Computed values

Calculations on Eu3FeO6 (Cmc21) with r2SCAN+U yield a bulk modulus B_0 of 130 GPa.